Ag$_2$BeSiS$_4$ (I$\bar{4}$, no. 82) | DFT-r2SCAN | ordinary refractive index 2.454 | refractive index n$_c$ (E ∥ c) 2.352
strontium magnesium gallium nitride SrMg$_2$Ga$_2$N$_4$ (Cm, no. 8) | DFT-r2SCAN | refractive index for light polarized at θ = 7° from z and φ = 180° from x 2.318 | refractive index for light polarized along the b axis 2.338 | refractive index for light polarized at θ = 83° from z and φ = 0° from x 2.360
SiTe (Cmc21) | r²SCAN and r²SCAN+rVV10 | refractive index for polarisation parallel to the a-axis 3.457 | refractive index for light polarized along the b axis 2.993 | refractive index n$_c$ (E ∥ c) 3.332
Al$_2$SbP (P$\bar{4}$m2, no. 115) | DFT-r2SCAN | ordinary refractive index 2.969 | refractive index n$_c$ (E ∥ c) 3.016
4H-PbI2 (P63mc) | r²SCAN and r²SCAN+rVV10 | ordinary refractive index 2.466 | refractive index n$_c$ (E ∥ c) 2.156 [experiment: PbI2 (P-3m1): refractive index = 2.8 (at 589 nm, in the basal plane), refractive index = 2.13 (at 589 nm, along c)]
BaTeS2 (Imm2) | r²SCAN and r²SCAN+rVV10 | refractive index for polarisation parallel to the a-axis 2.273 | refractive index for light polarized along the b axis 2.572 | refractive index n$_c$ (E ∥ c) 2.324
Y$_4$O$_4$S$_3$ (Amm2, no. 38) | DFT-r2SCAN | refractive index for polarisation parallel to the a-axis 2.655 | refractive index for light polarized along the b axis 2.223 | refractive index n$_c$ (E ∥ c) 2.105
copper zinc hafnium sulfide Cu$_2$ZnHfS$_4$ (I$\bar{4}$2m, no. 121) | DFT-r2SCAN | ordinary refractive index 2.707 | refractive index n$_c$ (E ∥ c) 2.791
KGeON (Pca2$_1$, no. 29) | DFT-r2SCAN | refractive index for polarisation parallel to the a-axis 1.853 | refractive index for light polarized along the b axis 1.759 | refractive index n$_c$ (E ∥ c) 1.885
SrCaMgSbP (Cmc2$_1$, no. 36) | r²SCAN and r²SCAN+rVV10 | refractive index for polarisation parallel to the a-axis 2.822 | refractive index for light polarized along the b axis 2.771 | refractive index n$_c$ (E ∥ c) 2.848
Tl3V5O14 (P31m) | DFT-r2SCAN | ordinary refractive index 2.335 | refractive index n$_c$ (E ∥ c) 1.994
Zn$_2$GeTe$_4$ (I$\bar{4}$2m, no. 121) | DFT-r2SCAN | ordinary refractive index 3.066 | refractive index n$_c$ (E ∥ c) 3.138